Simulation summary

r²SCAN+rVV10 predicts that C<sub>12</sub>H<sub>16</sub>K<sub>2</sub>N<sub>12</sub>O<sub>16</sub>Zn in C2/m has an energy of formation of -0.89 eV per atom.
r²SCAN gives EuZn2P2 in P-3m1 a bulk modulus of 72 GPa.
r²SCAN predicts that Cu2NiGe in I4/mmm has a permittivity at 633 nm (ε1) of -10 and a permittivity at 633 nm (ε2) of 15.
r²SCAN predicts that Sr<sub>2</sub>NpN<sub>3</sub> (strontium neptunium nitride) in Cmc2<sub>1</sub> has a hole mass (along b) of 0.86 m_e and a hole mass (along c) of 1.5 m_e.
r²SCAN gives MgGaAl14 in Amm2 a states at the Fermi level of 0.37 per eV per atom.
r²SCAN+rVV10 gives C<sub>4</sub>H<sub>7</sub>GaO<sub>8</sub> in Ibam a volume of 9.2 Å³ per atom.
r²SCAN predicts that Zr<sub>6</sub>IrPt intermetallic in I4/mmm has a reflectance (450 nm) of 55 %, a reflectance (550 nm) of 62 %, a reflectance (633 nm) of 67 % and a reflectance (650 nm) of 67 %.
r²SCAN + spin-orbit coupling gives C<sub>22</sub>H<sub>20</sub>N<sub>6</sub>O<sub>10</sub>Zn in P-1 a valence spin splitting of 0.00 meV, a valence spin splitting coefficient α of 0.00 eV Å, a conduction spin splitting of 0.00 meV and a conduction spin splitting coefficient α of 0.00 eV Å.
r²SCAN predicts that Zr2SnSb3 in P-4m2 has a band centre from the Fermi level (filled shells, Sb 5s) of -9.44 eV, an electrons per atom (filled shells, Sb 5p) of 3.5 and a band centre from the Fermi level (filled shells, Sb 5p) of -2.91 eV.
r²SCAN+U+rVV10 predicts that Cs<sub>3</sub>VBr<sub>6</sub> (cesium vanadium bromide) in R-3c has a mean electron mass of 29.00 electron masses.
r²SCAN+rVV10 gives Sn<sub>2</sub>GeTe<sub>3</sub> in P-3m1 an electrons per atom (filled shells, Sn 5s) of 1.9, a band centre from the valence band top (filled shells, Sn 5s) of -6.74 eV, an electrons per atom (filled shells, Sn 5p) of 2.0, an electrons per atom (filled shells, Ge 4s) of 1.9, a band centre from the valence band top (filled shells, Ge 4s) of -7.95 eV and an electrons per atom (filled shells, Ge 4p) of 2.1.
r²SCAN predicts that GdLuHg<sub>2</sub> intermetallic in P4/mmm has a quadrupole coupling size (Lu) of 273 MHz and a highest NQR line (Lu) of 58.4 MHz.
r²SCAN predicts that PaSi<sub>2</sub> (protactinium silicide) in P6/mmm has a states at the Fermi level per eV per atom of its element (Pa 6d) of 0.42, a states at the Fermi level per eV per atom of its element (Pa 5f) of 1.81 and a states at the Fermi level per eV per atom of its element (Si 3p) of 0.19.
r²SCAN+rVV10 gives BaLa5Se8 in I-4 a band centre from the Fermi level (filled shells, Se 4p) of -4.19 eV.
r²SCAN+rVV10 predicts that K<sub>6</sub>BaCl<sub>8</sub> (potassium barium chloride) in Fm-3m has a mean Bader charge (K) of 0.86 e, a mean Bader charge (Ba) of 1.56 e and a mean Bader charge (Cl) of -0.84 e.
r²SCAN+rVV10 predicts that BSeCl in C2/m has a mean electron mass of 0.68 electron masses.
r²SCAN+rVV10 predicts that C5H7Cl3N2O in P21/c has a hole mass (along a) of 1.8 m_e, a hole mass (normal to the ab plane) of 3.7 m_e and a hole mass (along b) of 40 m_e.
r²SCAN gives FeNiIr in Imm2 an electrons per atom (filled shells, Fe 3d) of 6.6, a band centre from the Fermi level (filled shells, Fe 3d) of -3.36 eV, an electrons per atom (filled shells, Ni 3d) of 8.8, a band centre from the Fermi level (filled shells, Ni 3d) of -2.01 eV, an electrons per atom (filled shells, Ir 5d) of 8.1 and a band centre from the Fermi level (filled shells, Ir 5d) of -3.51 eV.
r²SCAN+rVV10 gives La<sub>6</sub>BiAs<sub>2</sub>S<sub>3</sub> in C2/m an elastic constant (C11) of 164 GPa, an elastic constant (C12) of 26.2 GPa, an elastic constant (C13) of 28.6 GPa, an elastic constant (C22) of 128 GPa, an elastic constant (C23) of 69.5 GPa and an elastic constant (C33) of 122 GPa.
r²SCAN gives MgNb<sub>2</sub>Rh<sub>3</sub>Sb<sub>3</sub> (magnesium niobium rhodium antimonide) in Cc an electron mass (along b) of 0.61 m_e, an electron mass (at 10° from [101]) of 0.66 m_e and an electron mass (at 10° from [10−1]) of 1.0 m_e.
HSE06 gives C<sub>6</sub>H<sub>4</sub>O<sub>4</sub>N<sub>2</sub>·2H<sub>2</sub>O in P-1 a computed band gap of 3.91 eV.
r²SCAN+rVV10 predicts that monoclinic EuRbPSe4 in P21/m has a computed least direct gap of 0.15 eV.
r²SCAN predicts that Y<sub>12</sub>Cu<sub>6</sub>Bi intermetallic in Im-3 has a magnetisation of 0.028 T and a spin polarisation at Fermi level of 27 %.
r²SCAN+U gives Fe<sub>3</sub>OF<sub>5</sub> in P1 a distance to the next valence band of its spin of 0.12 eV and a distance to the valence top of the other spin of 0.04 eV.